We ran ωB97M-V//r2SCAN+rVV10 on CF4 adsorbed on Si(111), with one CH3 on each top Si atom (coverage 0.87 per nm², intact) (remark: not checked against measurements) and found that its adsorption energy (negative if bound) is -0.16 eV.
When Al on Si's site in zinc-blende GeSi (space group F-43m) (ordered model, charge -1) is calculated with DFT (r2SCAN), the distance from Al to Ge (the 4 nearest Ge) is 2.44 Å and the stretching force constant between Al and Ge (the 4 nearest Ge) is 7.3 eV/Å².
When an In atom (bonded to 5 O; 3.40 Å from the defect) at an O vacancy holding one H (charge +1; as H on metal; the missing O was bonded to 2 In and 1 Ga; nearest metals Ga at 1.8 Å, In at 2.3 Å, In at 2.4 Å, Ga at 3.3 Å and In at 3.4 Å) in low-density amorphous InGaZnO4 (5.24 g/cm³) is calculated with DFT (r2SCAN) (remark: not checked against measurements; a learned potential made the glass; without the cell's charged background, about 0.2 eV higher per unit of positive charge; with the core hole its sign may differ), the initial-state In 1s binding-energy shift (relative to its element's mean in the defect-free film) is 0.44 eV and the initial-state In 1s binding-energy shift (relative to the same atom without the defect) is 0.16 eV.
We ran optB88-vdW//rev-vdW-DF2 on MoF2 adsorbed on the Mo(110) surface precovered with 6.2 × 10^14 O atoms/cm² (1.12 nm² of surface per periodic cell) (remark: the same calculation in rev-vdW-DF2 missed its lab check on clean surfaces; the layer rearranges into a higher form than its reference, and a lower one may exist) and found that its formation energy (against Mo(s), HF(g) and H2(g)) is -1.14 eV and its change in adsorption energy from the clean surface (positive if weaker) is 1.04 eV.
We ran rev-vdW-DF2 on r2SCAN+rVV10 geometries on Cs on pristine free-standing 1L h-BN (single atom) (remark: not checked against measurements) and found that its barrier to pass through the sheet from where it lands is 13.16 eV.
When AlN with 33.3% cation-site Ga doping in the layered-hexagonal (h-BN-type) phase, layers held planar (0 GPa, Al32Ga16N48 quasirandom supercell, single configuration) is calculated with DFT (r2SCAN), the lattice constant a is 3.297 Å and the lattice constant c is 4.329 Å.
When AlH(CH3)2 adsorbed on the Al/Sc-terminated Al3Sc(111) surface is calculated with rev-vdW-DF2 (remark: some starts fell apart, so it may be short-lived), the zero-point energy change on adsorption is 0.02 eV, the net Bader charge on the adsorbate is -0.69 e, the work function change on adsorption (one adsorbate per 1.16 nm²) is -0.23 eV and the highest harmonic wavenumber of the adsorbate is 3019 cm-1.
When a full inhibitor layer of 3-hexyne (bound by hexyne + H* → C6H11*) on a-SiO2 (4.1 OH/nm²) (1.45 nm² surface unit cell, packing density 3.4 molecules/nm²) is calculated with r2SCAN+rVV10 (remark: this method missed its lab check on layers' densities and losses; one patch of a glass that a learned potential made; the slab has a lower form; this layer may not form), the mean reaction energy per molecule is -1.46 eV.
When gas-phase negative ion formation via e⁻ + ZnH(NiPr2) → Zn(NiPr2) + H⁻ is calculated with r2SCAN-D4//ωB97X-D3(BJ) (remark: not checked against measurements), the thermochemical threshold energy at 0 K is 2.76 eV.
We ran RPBE//rev-vdW-DF2 on the reaction MoOBr2* → MoBr2* + O* on Si-terminated hexagonal MoSi2(10-11) (remark: this method puts whole depositions too far uphill) and found that its reaction energy (each species adsorbed separately) is 0.04 eV.
We ran ωB97M-V//ωB97X-D3(BJ) on gaseous Ni(MeCp)H (name: hydrido(methylcyclopentadienyl)nickel) (remark: spin-contaminated) and found that its C 2p share of the orbital emptied by vertical ionization is 70 %, its Ni 3d share of the orbital emptied by vertical ionization is 12 %, its H 1s share of the orbital emptied by vertical ionization is 8 %, its Ni 4s share of the orbital emptied by vertical ionization is 8 % and its root-mean-square radius of the orbital emptied by vertical ionization is 2.0 Å.
We ran ωB97M-V//ωB97X-D3(BJ) on the gas-phase dissociation RhCl(PF3)2⁺ → Rh(PF3)2⁺ + Cl (remark: not checked against measurements) and found that its dissociation energy at 0 K is 2.27 eV.
When the reaction acac* → CH3C(O)CC(CH3)O* + H* on Al/Rh-terminated RhAl(110) (acac: acetylacetonate) is calculated with optB88-vdW//rev-vdW-DF2 (remark: the same calculation in rev-vdW-DF2 missed its lab check), the activation barrier from the adsorbed reactant is 0.45 eV.
We ran PBE0-D3(BJ)//ωB97X-D3(BJ) on an intermediate of the gas-phase ligand exchange Ru(EtCp)(dmpd) + Al(CH3)3 → Ru(EtCp)(CH3) + Al(dmpd)(CH3)2 (singlet, with both the old and the new bonds; dmpd: 2,4-dimethylpentadienyl) (remark: not checked against measurements) and found that its enthalpy at 298 K relative to the separated reactants is -7.3 kJ/mol.
We ran r2SCAN on r2SCAN+rVV10 geometries on a surface Al atom (bonded to 9 Al, and to N of the adsorbate; 0.3 Å above the adsorbate-free surface's top heavy atom) beside intact adsorbed aniline on bare Al(111) (coverage 0.91 per nm²) and found that its Bader charge of Al (ground state) is 0.50 e and its Bader charge of Al (with the core hole, counting its charge) is -0.79 e.
When Zn/W co-substituted wurtzite GaN with cation-site fractions of 25% Zn and 8.33% W (0 GPa, Ga32Zn12W4N48 quasirandom supercell, single configuration) is calculated with DFT (r2SCAN) (remark: not checked against measurements; the gap is narrow, which makes responses unsure), the static permittivity perpendicular to c (at fixed strain) is 12.32 and the static permittivity along c (at fixed strain) is 13.43.
We ran DFT (r2SCAN) on a Ti substitutional on Ga in zinc-blende gallium monoarsenide (in the q = +1 charge state) and found that its displacement of Ti from the lattice site is 0.00 Å.
We ran r2SCAN+rVV10 on the etch step PF3(g) → F (on 2 Hf) + PF2 (on 1 Hf and 1 O) (PF3 breaking its P-F bond) on bare monoclinic HfO2(001) (1.06 nm² cell) (remark: the surface is metastable, as it has a lower form) and found that its zero-point correction to the activation barrier (from the adsorbed state) is -0.01 eV, its zero-point correction to the transition-state energy (relative to the separated reactants) is 0.01 eV, its zero-point correction to the adsorption energy before reaction is 0.02 eV and its zero-point correction to the reaction energy (from the separated reactants to the product) is 0.04 eV.
We ran TASK on r2SCAN geometries on Si-doped GaAs (F-43m, 6.25% of As sites substituted, 1.4×10²¹ cm⁻³) (periodic neutral impurities, r2SCAN lattice of the undoped host, spin-orbit coupling neglected) (remark: not checked against measurements) and found that its energy of the conduction valley at L relative to the band edge (undoped host) is 0.340 eV and its change on doping in the energy of the conduction valley at L relative to the band edge is -0.084 eV.
We ran DFT (r2SCAN) on a Na substitutional on Al in zinc-blende aluminum monophosphide (space group F-43m, No. 216) (in the q = -2 charge state) and found that its distance from Na to P (the 4 nearest P) is 2.59 Å and its stretching force constant between Na and P (the 4 nearest P) is 3.9 eV/Å².
When a Zn atom (bonded to 4 O at 1.93 to 2.08 Å) in amorphous In-Ga-Zn-O (In:Ga:Zn = 1:3:6) (melt-quench model no. 4, without defects) is calculated with LAK on r2SCAN geometries (remark: such values missed their lab check; a learned potential made the glass), the quadrupole coupling C_Q of ⁶⁷Zn is 19.2 MHz.
When rutile TiO2 with 4 Al for Ti and 2 O vacancies in 12 formula units (one quasi-random cell, stress-free, space group Pm) is calculated with HSE06 on r2SCAN+rVV10 geometries (remark: not checked against measurements), the computed band gap is 3.73 eV.
We ran HSE06 on r2SCAN geometries on a Ga atom (bonded to 4 O; 3.88 Å from the defect) at an O vacancy holding two H (charge +2; as one H on metal and a hydroxyl; the missing O was bonded to 4 Zn; nearest metals Zn at 2.0 Å, Zn at 2.3 Å, Zn at 2.3 Å, Zn at 2.3 Å and Zn at 3.5 Å) in amorphous In-Ga-Zn oxide (In:Ga:Zn = 1:1:4) (remark: such values missed their lab check; a learned potential made the glass) and found that its quadrupole coupling C_Q of ⁷¹Ga is -21.6 MHz.
When CH3CCH3* → CH3CCH2* + H* on W(110) is calculated with rev-vdW-DF2 (remark: not checked against measurements), the reaction energy (each species adsorbed separately) is -1.18 eV.